First-principles data

1. VTaCSi in P-3m1, O replacing C (next to 6 V), 1-in-8 replacement: PBEsol density of states within about 0.4 eV of the Fermi level 0.497 states/eV per atom
2. Ti2Ta4Nb(010) surface in P-1, thickness t = 12.2 Å: PET-MAD-S 1.6 (machine-learned potential) surface energy 2.6 J/m²
3. LaYBC2 in I4mm, neutral La-on-Y antisite defect, simulation box of 25 atoms: r²SCAN largest shift of a host atom 0.111 Å
4. YScGe4 in P2/c: HISS calculated band gap 0.0 eV
5. InAlN2 in P3m1, neutral N vacancy (next to 3 Al and 1 In), 36-atom cell, from the pure elements: MS0 formation energy 4.1 eV
6. Hf3Zr3In in P63/m: MS1 density of states within about 0.4 eV of the Fermi level 1.005 states/eV per atom
7. V2Pt2SSe7 in Pm, Te replacing Se (site 2 of 7), 1-in-14 replacement: r2SCAN+D3(BJ) lattice constant a 5.928 Å, lattice constant b 3.592 Å, lattice constant c 12.04 Å, mean distance from the doped site to its 3 nearest neighbours 2.690 Å, change in volume per atom 1.870 %
8. IrCoPbO6 in P-31m: r²SCAN (remark: doubtful) magnetic moment 0.1 μB per atom